| Crystal | Space group | System | Functional | Remark | Result |
|---|---|---|---|---|---|
| BiSbTe3 | P2/m, No. 10 | hole carriers | HSE06 + SOC | - | Seebeck coefficient at 900 K (doping 1e+18 per cm³) 31 μV/K; Seebeck coefficient at 900 K (doping 1e+21 per cm³) 91 μV/K |
| MoTeO6 | R-3, No. 148 | Nb on the Mo site, in equilibrium with the phases into which the crystal would decompose | r2SCAN with HSE06 band edges | - | formation energy with Fermi level in mid gap 0.64 eV |
| Y2WO6 | P212121, No. 19 | conduction-band electrons | DFT-HSE06 | - | Seebeck coefficient at 900 K (doping 1e+18 per cm³) -761 μV/K; Seebeck coefficient at 900 K (doping 1e+19 per cm³) -563 μV/K; Seebeck coefficient at 900 K (doping 1e+20 per cm³) -365 μV/K; Seebeck coefficient at 900 K (doping 1e+21 per cm³) -173 μV/K |
| Gd2PoS2 | P-3m1, No. 164 | - | r2SCAN + SOC | - | orbital moments (spins along [−0.03 −0.05 1], Gd) 0.024 μB |
| FeSi-type RuGe | - | Ge monovacancy | DFT-HSE06 | further charges may be stable | transition level above valence band (-1/-2) 0.17 eV; transition level below conduction band (-1/-2) 0.44 eV |
| LiTi3Se6 | P-3m1 | - | DFT-r2SCAN | - | Curie temperature 69 K; magnon bandwidth 404 meV |
| Zr5Ir2In4 | Pbam, No. 55 | - | DFT-r2SCAN | - | field gradient Vzz (Ir) 30.0 ×10²¹ V/m²; field gradient's asymmetry (Ir) 0.25; quadrupole coupling size (Ir) 592 MHz; highest NQR line (Ir) 299 MHz |
| Ba2LaRuO6 | C2/m, No. 12 | - | r2SCAN + SOC | - | magnetic anisotropy constant 0.0082 MJ/m³; magnetic anisotropy energy 0.0080 meV per magnetic atom |